Computed values

crystal, symmetry, system, method, lattice parameter along the a axis [Å], b [Å], c-axis lattice parameter [Å], mean distance between the dopant and its 12 nearest neighbours [Å], ΔV_atom/V_atom [%]
orthorhombic Fe₅Ni₆Cu, Cmmm, "nickel-site gold (next to 2 Cu, 6 Fe and 4 Ni), 1 in 18", DFT (PBEsol), 3.522, 10.63, 7.052, 2.566, 1.873